Calculated properties

SG4 gives a neutral Al-on-Mo antisite defect (AlMo) (site 3 of 3) in Mo<sub>3</sub>Cu<sub>4</sub>Al<sub>4</sub> [Cm] (33-atom supercell) a density of states within about 0.4 eV of the Fermi energy of 0.576 states/eV per atom.

DFT-LDA predicts that a neutral Cl-site vacancy (VCl) (site 2 of 3) in RbCuCl<sub>3</sub> [C2/c] (40-atom supercell) (remark: doubtful) has a total spin moment m<sub>s</sub> of the cell of 0.000 Bohr magnetons and a largest atomic spin magnetic moment of 0.000 Bohr magnetons.